Computed values

one-shot HSE06 on r2SCAN+rVV10 orbitals and geometries predicts that a freestanding (101)-oriented tetragonal HfO<sub>2</sub> (P42/nmc) thin film with a thickness of 6 cation layers (indexed on a 3.6 × 3.6 × 5.2 Å cell, bare, doped with 1 Nb for Hf and 1 N for O per 45 Å² cell, dopants in the second cation layer) (remark: not checked against measurements; the doped film is only metastable; the k-mesh can miss a band edge) has an ionisation energy (face near the dopants) of 7.90 eV, an ionisation energy (far face) of 7.90 eV, an electron affinity (face near the dopants) of 3.08 eV, an electron affinity (far face) of 3.08 eV and a computed band gap (counting any surface states) of 4.8 eV.